We ran HSE on ReVS₂Se₂ [P6̄m2] (same cell size and shape as ZrVS₂Se₂) and found that its density of electronic states g(E) within roughly 0.2 eV on either side of the Fermi level is 0.234 states/eV per atom, its spin polarization near E$_F$ is 73.70 % and its maximum local spin moment is 1.542 μ_B. We ran r²SCAN0 on C6Br3F3 [C2/c] and found that its theoretical bandgap energy is 4.99 eV. We ran vdW-DF-cx on Sr5CaLi4 [P4/mmm] (on the lattice of Sr5CaMg4) and found that its density of electronic states g(E) within roughly 0.2 eV on either side of the Fermi level is 0.900 states/eV per atom. We ran HSE06+D3 on ε-InSe [P-6m2] (+3.6% uniaxial strain along [11-20]) and found that its lattice parameter c is 16.95 Å, its mass density is 5.270 g/cm^3, its mean nearest-neighbour distance is 2.638 Å, its d$_{min}$(In–first shell) is 2.638 Å, its longest center-to-vertex distance in the In coordination polyhedron is 2.792 Å and its average Poisson strain is -1.018 %. Measurements on unstrained InSe (phase not stated) find a density of 5.55 g/cm³. Measurements on unstrained InSe (ε, P-6m2) find c = 16.7 Å. When C$_2$H$_9$N$_4$Te$_4$P [Cc] (at 2.5 GPa) is calculated with rVV10, the average volume per atom is 14.5 Å3/atom. We ran HSE on GeRu$_4$Si [Pmc2$_1$] and found that its average volume per atom is 13.2 Å3/atom. We ran r²SCAN on MnS$_2$Te [R$\bar{3}$m] (+1% biaxial strain in the (0001) plane) (remark: doubtful) and found that its local orbital moment on the most magnetic species is 0.003 μ_B, its E$_{strain}$ is 1.500 meV atom⁻¹ and its avg. in-plane stress (+ = tension) is 1.041 GPa. We ran r²SCAN on B27 titanium monosilicide and found that its density of electronic states g(E) within roughly 0.2 eV on either side of the Fermi level is 0.277 states/eV per atom. When Li5PTe [P4/mmm] is calculated with GGA-PBEsol (remark: without LO-TO splitting), the maximum zone-center phonon frequency (no LO-TO splitting) is 452 cm-1. When Ag$_2$CrGaO$_4$ [C2/m] is calculated with GGA-PBEsol, the formation energy per atom is -1.35 eV/atom. We ran SCAN on Pd$_5$Ru [C2/m] and found that its density of electronic states g(E) within roughly 0.2 eV on either side of the Fermi level is 1.515 states/eV per atom. When Co$_4$GaSc$_5$ [P4/mmm] is calculated with r²SCAN, the formation energy per atom is -0.42 eV/atom. We ran HSE on BeCdGeO$_4$ [I$\bar{4}$] and found that its theoretical bandgap energy is 4.27 eV. When Ag$_2$CaS$_2$ [P$\bar{3}$m1] (at 5 GPa) is calculated with HSE03, the average electron effective mass is 0.22 m0. When Bi$_2$CaO$_6$ [P$\bar{3}$1m] is calculated with GGA-PBEsol, the elastic constant C$_{44}$ is 39.30 GPa, the Voigt-Reuss-Hill Poisson ratio ν$_{VRH}$ is 0.298, the speed of sound (longitudinal, polycrystalline) is 4.504 km s⁻¹, the polycrystalline transverse sound velocity is 2.414 km s⁻¹ and the elastic Debye temperature θ$_D$ is 327.3 K. We ran SevenNet-l3i5 (machine-learned potential) on Br$_4$Cs$_2$I$_2$Ta [I4/mmm] and found that its elastic constant C$_{44}$ is 4.11 GPa, its Voigt-Reuss-Hill Poisson ratio ν$_{VRH}$ is 0.326, its speed of sound (longitudinal, polycrystalline) is 1.653 km s⁻¹, its polycrystalline transverse sound velocity is 0.840 km s⁻¹ and its elastic Debye temperature θ$_D$ is 81.07 K. When HfCuPb [P63/mmc] is calculated with HSE, the formation energy per atom is -0.05 eV/atom. We ran HSE on Mg$_3$Nb$_2$Se$_8$ [C2/m] and found that its theoretical bandgap energy is 2.05 eV. We ran EAM (force field) on Mo$_3$W [P2/m] (-0.75% uniaxial strain along [001]) and found that its E$_{strain}$ is 0.983 meV atom⁻¹ and its σ$_{uniaxial}$ (tensile > 0) is -2.665 GPa. We ran MACE-MPA-0 (machine-learned potential) on Hf2FeSi [Cmcm] (remark: without LO-TO splitting) and found that its maximum zone-center phonon frequency (no LO-TO splitting) is 257 cm-1. We ran GGA-PBEsol on DyInCu3Au [R3m] (remark: doubtful) and found that its density of electronic states g(E) within roughly 0.2 eV on either side of the Fermi level is 1.330 states/eV per atom. When BrClFr$_5$I$_3$ [P$\bar{1}$] (P1 order with 42% unlike pairs) is calculated with GGA-PBEsol, the average volume per atom is 53.4 Å3/atom. We ran GGA-PBEsol on Fe$_3$GaSn$_2$ [P6/mmm] (remark: not the ground state) and found that its density of electronic states g(E) within roughly 0.2 eV on either side of the Fermi level is 0.525 states/eV per atom, its spin polarization near E$_F$ is -44.30 %, its arithmetic mean of the Voigt and Reuss shear moduli is 69.40 GPa, its E$_{Hill}$ is 177.7 GPa, its elastic constant C$_{11}$ is 241.3 GPa and its elastic constant C$_{12}$ is 116.7 GPa. When NiAs-type barium oxide (-2.4% biaxial strain in the (11-20) plane) is calculated with revM06, the theoretical smallest valence-to-conduction band gap at the same k-point is 5.384 eV and the optical transition energy (median) is 11.12 eV. In experiments on unstrained BaO (NaCl type, Fm-3m), the smallest direct gap is 3.98 eV (single crystal, 2 K, direct gap at X point).